compound & symmetry & system & theory & remark & electron effective mass [electron masses] & expt. \\
\hline
ScInN2 & P4/mmm & - & LDA & - & 0.09 & - \\
Hf2LaNaO6 & No. 123 & at p = 9 GPa & PBE & doubtful & 1.12 & - \\
ordered MoSe0.5S1.5 & No. 156 & (0001) in-plane biaxial strain of +1.6% & GFN1-xTB (tight binding) & doubtful: it relaxed to a cell whose proportions differ from the given one's by over 8% & 0.79 & - \\
AlGa5P6 & No. 8 & (001) in-plane biaxial strain of -2% & PBEsol & doubtful & 0.35 & - \\
BIn2N3 & No. 186 & - & LDA & - & 0.11 & - \\
AuCl2Li & No. 166 & - & PBE+D3(BJ) & - & 0.35 & - \\
B5N6Sc & No. 155 & - & PBE+D3(BJ) & - & 0.69 & - \\
Sn2CO6 & C222 & at 3 GPa & PBE & - & 0.41 & - \\
cubic Cs3AlF6 & Fm-3m & +2% uniaxial strain along [111], other dimensions held & PBEsol & - & 0.43 & - \\
titanium dioxide & No. 180 & - & r²SCAN & - & 1.21 & TiO2 (anatase, I41/amd): electron mass = 1 m_e (smallest effective mass, slightly oxygen-deficient) \\
GeLi2MoO6 & No. 148 & at p = 2 GPa & optB88-vdW & doubtful & 1.58 & - \\
ordered Mg0.5Zn0.5Co2O4 & No. 216 & - & PBEsol & - & 0.79 & - \\
Al4As2NP & No. 82 & - & r²SCAN & - & 0.24 & - \\
C5Si3Ti2 & No. 156 & - & LDA & - & 0.83 & - \\
Sr3GeSe4 & Pm-3m & - & PBE & - & 0.15 & - \\
ordered InSe0.75S0.25 & No. 156 & - & PBE+D3(BJ) & - & 0.08 & - \\
Nb2Pd3Se8 & No. 55 & -3.6% [100] uniaxial strain & PBEsol & - & 0.50 & - \\
InGaS2 & R3m & +2% biaxial strain in the (0001) plane, other dimensions held & LDA & - & 0.12 & - \\
ordered In0.25Sc0.25Al0.5N & No. 156 & - & LDA & - & 0.27 & - \\
AgCl6CrCs2 & No. 164 & - & LDA & doubtful & 2.27 & - \\
Zn6S2Se3Te & P3m1 & - & PBEsol & doubtful: the gap is so narrow that the bands may be inverted & 0.11 & - \\
ordered Sn0.5Ge0.5Si2N4 & No. 6 & -1.2% [100] uniaxial strain & PBE & - & 0.42 & - \\
ordered Cd0.5Zn0.5SnO2 & No. 99 & - & PBE+D3(BJ) & - & 0.46 & - \\
O4Sc2Zn & No. 160 & - & PBEsol & - & 0.80 & - \\
C5GeSi6 & No. 157 & - & r²SCAN & - & 0.34 & - \\
Cd2Mg3S3Se3Zn & No. 8 & +1.5% [010] uniaxial strain & GLLB-SC & - & 0.21 & - \\
ordered Mg0.5Zn0.5O & No. 166 & - & PBEsol & - & 0.28 & - \\
Cu2HgO4 & No. 141 & - & LDA & doubtful: the gap is so narrow that the bands may be inverted & 4.21 & - \\
ordered In0.5Al1.5O3 & No. 146 & - & PBE & - & 0.36 & - \\
Al2GaN3 & No. 156 & (10-10) in-plane biaxial strain of +0.75% & PBEsol & - & 0.24 & - \\
potassium strontium vanadate & No. 62 & (100) in-plane biaxial strain of -3% & PBE & doubtful & 4.47 & - \\
BaCaMgO6Te & No. 216 & keeping the BaSrMgTeO6 lattice & r²SCAN & - & 0.38 & - \\